[r2SCAN] Mg3 N1 Sb1 [Pm-3m]: volume = 16.4 Å³/atom
[Boltzmann equation in the hybrid HSE06] tungstia [P-3c1], temperature: 300: mean lattice thermal conductivity at 300 K by the Boltzmann equation in HSE06 = 5.40 W/(m K), lattice thermal conductivity in its worst direction at 300 K by the Boltzmann equation in HSE06 = 3.81 W/(m K), ratio of the best direction's lattice thermal conductivity to the worst's at 300 K by the Boltzmann equation in HSE06 = 2.25, mean width of the phonons, as a share of their frequency, at 300 K by the Boltzmann equation in HSE06 = 1.70 %, share of the lattice thermal conductivity that is tunnelling between modes at 300 K by the Boltzmann equation in HSE06 = 12.22 %